r2SCAN predicts that Cd2PtAg [P4/mmm] has a density of states within about 0.2 eV of the Fermi energy of 0.322 states/eV per atom, a Drude ħω_p (rms average over x, y and z) of 7.529 eV, a ħω_p,ab of 8.310 eV, a c-axis Drude plasma frequency of 5.653 eV, a ⟨ρλ⟩ (orientational average) of 10.40 10⁻¹⁶ Ω m² and a basal-plane ρλ of 8.786 10⁻¹⁶ Ω m².